Calculated properties

cubic Li2O(110) slab (Fm-3m, No. 225), slab thickness = 11.5 Å | HSE06@PBE | electron affinity 1.3 eV
rhombohedral MoSTe (R3m, No. 160), two-dimensional (2D) nanosheet, 1L nanosheet | r²SCAN+D3(BJ) (remark: doubtful) | electron affinity 3.4 eV
wurtzite BN(10-10) slab, slab thickness = 6.6 Å | PBEsol | electron affinity 1.4 eV; vs observed: BN (cubic, F-43m): electron affinity -0.3 eV
rhombohedral ordered In0.5Ga0.5Se (R3m, No. 160), two-dimensional (2D) nanosheet, number of layers: 2 | r²SCAN+rVV10 (remark: doubtful) | electron affinity 4.2 eV
orthorhombic Mg3NP(100) slab (Pnma, No. 62), slab thickness = 11.8 Å | PBE | electron affinity 2.2 eV
monoclinic ordered Sc0.75Al0.25N(010) slab (C2/m, No. 12), slab thickness = 6.2 Å | PBEsol | electron affinity 2.6 eV
MgZn4SeTe4 (Imm2), (100) surface, 6.5 Å film | PBE | electron affinity 3.9 eV
Li3SbO4 (I4/mmm), (100) surface, 8.3 Å film | PBEsol | electron affinity 3.9 eV
rock-salt KCl(110) slab (Fm-3m, No. 225), slab thickness = 20.3 Å | PBE+D3(BJ)-ATM | electron affinity 1.4 eV; vs observed: KCl (Fm-3m): electron affinity 0.413 eV
trigonal AlGaInP3(11-20) slab (P3m1, No. 156), slab thickness = 6.0 Å | PBE | electron affinity 4.8 eV
rutile TiO2(001) slab, slab thickness = 4.4 Å | PBEsol | electron affinity 4.0 eV; vs observed: TiO2 (rutile, P42/mnm): electron affinity 3.9 eV (approximate)
hexagonal ordered AlSe0.5S0.5 (P6_3mc, No. 186), two-dimensional (2D) nanosheet, number of layers: 2 | r²SCAN+rVV10 | electron affinity 4.1 eV
monoclinic ordered In0.25Al0.75N(010) slab (Cm, No. 8), slab thickness = 4.8 Å | HSE06@PBE | electron affinity 3.8 eV
monoclinic ordered Zr0.5Ti0.5O2(001) slab (P2_1, No. 4), slab thickness = 10.3 Å | revTPSS | electron affinity 1.5 eV
orthorhombic SiP (Cmc2_1, No. 36), two-dimensional (2D) nanosheet, number of layers: 2 | LAK | electron affinity 3.8 eV
trigonal B2NP(11-20) slab (P3m1, No. 156), slab thickness = 4.3 Å | HSE06@PBE | electron affinity 4.9 eV